Simulation summary

| compound | system | functional | remark | result |
|---|---|---|---|---|
| bare silicon (001) wafer surface, 2×1 reconstructed | reaction PH3(g) → PH2* + H* (dissociative adsorption; PH2 goes to the Si atom and H to the Ga atom) at the two atoms of one dimer (bare Si and bare Ga), 2.36 nm² supercell | HSE06-D3(BJ)//r²SCAN+rVV10 | r2SCAN+rVV10 missed its lab check on barriers; the adsorbed state is at another site | activation barrier (from the adsorbed state) 1.28 eV |
| clean GaN(0001)-(2×2) surface with Ga adatoms | reaction N2H4(g) → NH2* + NH2* (dissociative adsorption; NH2 goes to the Ga rest atom and NH2 to the Ga adatom) at an adatom and the nearest rest atom (bare Ga and bare Ga), 1.05 nm² supercell | r²SCAN+rVV10 | this method missed its lab check on barriers | activation barrier (from the adsorbed state) 1.15 eV; transition-state energy (relative to the separated reactants) -0.75 eV; reverse barrier 3.18 eV |
| OH- and H-passivated Si(100)-(2×1) with one of each on every dimer and the OH groups lined up on a single side of the row | reaction Si-H* + aniline → Si-NHPh* + H2, surface cell area 1.18 nm² | r²SCAN+rVV10 | this method missed its lab check on barriers | activation barrier (from the adsorbed state) 1.85 eV; transition-state energy (relative to the separated reactants) 1.09 eV |
| non-crystalline SiO2 with 4.1 surface OH groups per square nanometer | reaction PH3 → PH2* + H* (with the H going to the surface's O, opening one of the surface's Si-O bonds), surface cell area 1.45 nm² | ωB97M-V//r²SCAN+rVV10 | r2SCAN+rVV10 missed its lab check on barriers; one patch of a glass that a learned potential made; the slab has a lower form | activation barrier (from the adsorbed state) 2.56 eV; transition-state energy (relative to the separated reactants) 2.10 eV |
| bare TiN(100) | reaction [C6H6N]* + Hf(NMe2)4 → NMe2* + [C6H6N]Hf(NMe2)3 (Hf(NMe2)4 = tetrakis(dimethylamido)hafnium) at a full inhibitor layer of aniline (bound by aniline → C6H6N* + ½ H2; 4.5 per nm²), 1.78 nm² cell | optB88-vdW//r²SCAN+rVV10 | not checked against measurements; from a constrained structure, not a true saddle; its electronic state is in doubt | activation barrier (from the adsorbed state) 4.40 eV |
| Si(001)-(2×1)-Cl surface with the in-plane lattice strained −3.0% from its unstrained value | reaction Ge (second layer) + Si (top layer) → Ge (top layer) + Si (second layer) (direct exchange between the top two layers; the two bonded atoms swap places directly, with no adatom or vacancy to help), 2.22 nm² supercell | r²SCAN+rVV10 | not checked against measurements; a structure isn't fully relaxed | activation barrier 3.24 eV; reverse barrier 2.90 eV; overall barrier (largest rise from any state to a later one) 3.24 eV |
| dimerized Ge(100)-(2×1), θ(H) = 1 ML, one H on every dimer atom | reaction Ge-H* + SiCl4 → Ge-SiCl3* + HCl (ligand exchange on a hydrogen-ended surface), 1.28 nm² supercell | RPBE//r²SCAN+rVV10 | not checked against measurements | activation barrier (from the adsorbed state) 1.99 eV; transition-state energy (relative to the separated reactants) 2.38 eV; reverse barrier (from the adsorbed products) 1.44 eV; overall barrier (largest rise from any state to a later one, desorption included) 2.38 eV |
| amorphous Si3N4 with 4.3 NH2 and 4.3 NH per nm² | reaction CHO2* + H2 → HCOOH + H* at a full inhibitor layer of HCOOH (bound by HCOOH + NH2* → CHO2* + NH3; 4.3 per nm²), 1.16 nm² cell | optB88-vdW//r²SCAN+rVV10 | r2SCAN+rVV10 missed its lab check on layers' densities and losses; its edge-sharing tetrahedra may be unusually reactive; one patch of a glass that a learned potential made; the slab has a lower form | activation barrier (from the adsorbed state) 2.04 eV; transition-state energy (relative to the separated reactants) 1.91 eV; reaction energy (from the separated reactants to the adsorbed products) 0.83 eV; reaction energy (from the separated reactants to the separated products) 1.04 eV; desorption energy of the gaseous product 0.21 eV |